Computed values

| Compound | Symmetry | System | Method | Calculated energy gap [eV] | expt. |
|---|---|---|---|---|---|
| Hf1 Pt8(100) | I4/mmm, tetragonal | 8.4 Å film | HSE | 0.0 | - |
| Ti2 W1 | I4/mmm, tetragonal | - | HSE | 0.0 | - |
| Rb1 S2 Sc1(11-20) | R-3m, rhombohedral | 11.4 Å film | HSE | 3.0 | - |
| indium(III) telluride (In2Te3) | C2/m, monoclinic | - | HSE | 0.0 | In2Te3 (F-43m): band gap 1.04 eV (298 K, indirect) |
| ZrNi2In5 | I4/mmm | (100) surface, 6.5 Å film | HSE | 0.0 | - |
| Fr2 I4 Sn1 | I4/mmm, tetragonal | - | HSE | 1.4 | - |
| As2S2Se | P21/c | - | HISS | 2.2 | As2S2Se (amorphous): optical gap 2.1 eV |
| barium orthosilicate (Ba2SiO4) | P2_1/m, monoclinic | (010) face, 11.4 Å film | HSE12s | 5.0 | - |
| Ir2 Si1 Zr1(001) | Cmcm, orthorhombic | 3.4 Å film | r²SCAN+SOC | 0.0 | - |
| Ge4 Si1 Sn1(100) | I-4m2, tetragonal | 6.1 Å film, hydrogen-capped | r²SCAN | 1.3 | - |
| As2 Mo3 P1 | R32, rhombohedral | - | MS0 | 0.0 | - |
| ordered Rb0.5Na0.5PbAs(11-20) | P3m1, trigonal | 6.4 Å film | GW (G₀W₀@PBEsol) | 1.3 | - |